First-principles data

tetragonal CoNi2Zn(110) (P4/mmm, tetragonal) (thickness t = 3.6 Å) was studied in PET-OMat-S (machine-learned potential), where its γ_surf equals 1.93 J/m2.
Within r2SCAN+SOC, MgCd2Te3 (Cc) (remark: doubtful: it includes the strain energy of another functional's geometry) is found to have a heat of formation of -0.72 eV atom⁻¹.
tetragonal TiTaIr2(110) (P4/mmm, tetragonal) (thickness t = 10.2 Å) was studied in DFT-PBEsol, where its γ_surf equals 2.78 J/m2.
Within DFT-PBEsol, trigonal CsPdO6I (P312, trigonal) is found to have a K0 of 53 GPa.
Within DFT-HSE06, eta-UO3(100) (thickness t = 7.8 Å) is found to have a theoretical VBM–CBM gap of 3.70 eV. As measured, bulk UO3 (phase not stated) has a band gap of 2.3 eV.
monoclinic Zr2IrP (P21/m, monoclinic) was studied in DFT-r2SCAN, where its theoretical VBM–CBM gap equals 0.00 eV.
An Al-on-Ge substitution (Al_Ge) in cubic Sr2ZrGeO6 (Fm-3m, cubic) (1 in every 4 substituted) was studied in DFT-r2SCAN, where its a equals 7.928 Å, its mean dopant–neighbour distance over the 6 closest atoms equals 1.908 Å and its relative change in mean atomic volume equals 0.124 %.
Within DFT-r2SCAN, tetragonal HfZrCSi(110) (P4/mmm, tetragonal) (thickness t = 10.0 Å) is found to have a γ_surf of 0.97 J/m2.
Within DFT-r2SCAN, orthorhombic Sc2SbBi(010) (Pbcm, orthorhombic) (thickness t = 10.8 Å) is found to have a WF of 4.70 eV.
Within DFT-PBEsol, the (100) surface of LaScAl2O6 (Imm2) (5.3 Å film) (remark: doubtful: the cells may differ in a second way, such as a distortion that only some of them made, so their differences needn't come from the stated change) is found to have a theoretical minimum direct band gap of 3.202 eV.
Within DFT-HSE06, monoclinic AgAuSb2Te2 (Cm, monoclinic) (remark: doubtful: it relaxed to a cell whose proportions differ from the given one's by over 8%) is found to have a volume of 28.8 Å^3/atom.
Within DFT-PBEsol, Pb4S3Te (Fmmm) is found to have a heat of formation of -0.47 eV atom⁻¹.
Within LDA+SOC, trigonal RhTeBr (P3m1, trigonal) is found to have a lowest optical phonon frequency at Γ (imaginary shown as negative) of 121.5 cm-1.
Within DFT-HSE06, a La-on-Sr substitution (La_Sr) in monoclinic Sr2VPO7 (Cm, monoclinic) (1 in every 6 substituted) is found to have a theoretical maximum gap around the Fermi energy of 2.566 eV, a theoretical energy of the lowest unoccupied state relative to the highest occupied state of 2.336 eV, a total spin moment ms of the cell of 1 μ_B and a maximum spin magnetic moment on a single atom of 0.760 μ_B.
A neutral Si vacancy (V_Si) (site 8 of 8) in rhombohedral ordered Si0.5Ge0.5 (R3m, rhombohedral) (supercell size: 48 atoms) was studied in DFT-HSE06, where its theoretical energy of the lowest unoccupied state relative to the highest occupied state equals 0.000 eV.
Within PET-OMat-S (machine-learned potential), orthorhombic VS(110) (Pnma, orthorhombic) (thickness t = 8.3 Å) (remark: doubtful: the cells may differ in a second way, such as a distortion that only some of them made, so their differences needn't come from the stated change) is found to have a γ_surf of 1.20 J/m2.
Within DFT-r2SCAN, monoclinic PtPd6Ag2(100) (C2/m, monoclinic) (thickness t = 4.1 Å) is found to have a γ_surf of 1.60 J/m2.
A neutral Te vacancy (Vac_Te) (site 1 of 4) in hexagonal VTe2 (P-6m2, hexagonal) (supercell size: 36 atoms, chemical potential limit: Te-rich) was studied in r2SCAN+D3(BJ) (remark: doubtful: it includes the strain energy of another functional's geometry), where its energy of formation equals 0.51 eV.
monoclinic HfZrTiVTe8 (Cm, monoclinic) was studied in v2-sregTM, where its total magnetic moment per atom equals 0.12 μB/atom.
A neutral Pt vacancy (V_Pt) (site 2 of 2) in rhombohedral Pt4PdS8 (R-3m, rhombohedral) (supercell size: 26 atoms) was studied in r2SCAN-L, where its average DOS within approximately ±0.4 eV of the Fermi level equals 0.226 states/eV per atom.
Within AM05, a Mg-on-Li substitution (Mg_Li) in orthorhombic LiMnO4 (Cmcm, orthorhombic) (1 in every 8 substituted) (remark: doubtful: it includes the strain energy of another functional's geometry) is found to have an energy of substitution of -1.81 eV.
A sheet of PtSe2Br2 (C2/m) (1 layer) was studied in optB88-vdW, where its theoretical minimum direct band gap equals 1.061 eV.
Within DFT-HSE06, a Cu-on-Fe substitution (Cu_Fe) (4-fold site) in parahibbingite (H3Fe2O3Cl) (1 in every 8 substituted) is found to have a theoretical energy of the lowest unoccupied state relative to the highest occupied state of 2.116 eV, a total spin moment ms of the cell of 29 μ_B and a maximum spin magnetic moment on a single atom of 3.625 μ_B.
Within DFT-PBEsol, tetragonal HoAsO4 (I41/amd, tetragonal) is found to have a volume of 13.0 Å^3/atom.